First-principles data

r2SCAN on HSE06 geometries gives P_N in β-silicon nitride (charge state -1, total spin 1/2, N site with CN = 3 (avg. N–Si 1.74 Å), point group ≈ C1) (remark: this charge is never the stable one) a total nitrogen spin population of 0.36 electrons, a total phosphorus spin population of 0.01 electrons and a total silicon spin population of 0.64 electrons.